rhombohedral ordered PbS0.8Se0.2 (space group R-3m, rhombohedral)
functional: PBEsol
atomic volume: 26.2 Å³/atom

tetragonal Al1 As2 B1 (space group P-4m2, tetragonal), silicon atom occupying a boron lattice site (Si_B), doped with 6.25% silicon
functional: PBE
a-axis length: 3.714 Å
unit cell dimension c: 5.459 Å
mean dopant-site bond length (CN = 4): 2.432 Å
volume change per atom: 1.563 %

Mo1 Pt1, (100) thin film, thickness ≈ 11 Å, indexed as {0001} in the underlying hexagonal cell, Ti substituted for the outermost Mo
functional: PBE
average nearest-neighbour interatomic distance: 2.713 Å
thickness t measured between outermost atomic centres: 8.978 Å
nearest-neighbour separation between a substitutional atom and the host film: 2.706 Å

CuZnSe2 (space group R3m), (11-20) surface, 4.0 Å film
functional: r2SCAN+D3(BJ)
work function Φ: 5.98 eV

BAlN2 (space group Pmn21), (010) surface, 20.2 Å film
functional: LDA
electron affinity (EA): 4.72 eV

hexagonal ordered Hf0.25Ti0.75 (space group P63/mmc, hexagonal), (0001)-oriented surface, 9.3 Å thick film
functional: LDA
electronic DOS in a window of about ±0.2 eV centered on the Fermi energy: 1.613 states/eV per atom

α-tungsten diphosphide, (100)-oriented surface, 11.2 Å thick film
functional: optB88-vdW
work function Φ: 4.94 eV

monoclinic Al2 Ga1 (space group C2/c, monoclinic)
functional: PBEsol
a-axis length: 4.993 Å
unit cell dimension b: 8.690 Å
unit cell dimension c: 4.885 Å